According to DFT (r2SCAN), InGaAl2Sb2As2 in Cm has a formation energy from the elements of -0.35 eV atom⁻¹. According to DFT-PBEsol, Sr$_2$Mg$_2$SiGe in Pmc2$_1$ has a formation energy from the elements of -0.50 eV atom⁻¹. At the PET-OMAD-S (machine-learned potential) level, Mg$_2$ScPb in P4/mmm shows a mean atomic volume of 22.1 Å3/atom. According to DFT-PBEsol, HfZrAl in P63/mmc (remark: without LO-TO splitting) has a maximum zone-center phonon frequency (no LO-TO splitting) of 301 cm^-1. According to DFT-PBEsol, PtNi$_3$Si$_2$ in P4mm has a ρλ figure of merit for basal-plane transport of 22.33 10⁻¹⁶ Ω m², a product of resistivity and electron mean free path along the c direction of 34.32 10⁻¹⁶ Ω m², a ν$_H$ of 0.367, a speed of sound (longitudinal, polycrystalline) of 5.564 km/s, a polycrystalline transverse sound velocity of 2.551 km/s and a Debye temperature from elastic constants of 374.8 K. At the DFT-PBEsol level, Ca$_4$N$_2$ClI in P$\bar{6}$m2 (external pressure of 2 GPa) shows a mean atomic volume of 19.6 Å3/atom. At the MACE-MPA-0+D3(BJ) (machine-learned potential) level, chalcopyrite CdGeAs$_2$ (under uniaxial strain of -3% in the [110] direction) shows a mean atomic volume of 25.2 Å3/atom. At the hybrid DFT (HSE06) level, H2MgO2 in Cm shows a computed band gap E$_g$ of 6.52 eV. According to r²SCAN+D3(BJ), LaH2I in R-3m has a mean atomic volume of 20.8 Å3/atom. At the DFT (r2SCAN) level, Al$_4$NAs$_3$ in Amm2 (+1.5% (001) biaxial strain) shows a mean atomic volume of 19.4 Å3/atom. According to mBEEF, Ba$_3$OS$_2$ in P$\bar{3}$m1 has a computed band gap E$_g$ of 2.85 eV. According to DFT (r2SCAN), Pb$_3$Sn$_2$SeTe$_4$ in I4mm (under uniaxial strain of +1.2% in the [100] direction) has a computed minimum direct band gap of 0.465 eV. At the PBEsol+SOC level, MnNi$_2$Zn$_4$ in R$\bar{3}$m shows a magnetic moment per atom of 0.55 Bohr magnetons per atom. At the DFT-PBEsol level, Cu2GaScTe4 in I-4 shows an electron effective mass of 0.56 m_0. According to DFT-PBEsol, SrCl2 in Pnma has a highest zone-center phonon frequency of the computed cell of 213.9 cm^-1. According to r²SCAN+SOC, Ca$_2$LaInN in P4/mmm has a mean atomic volume of 25.1 Å3/atom.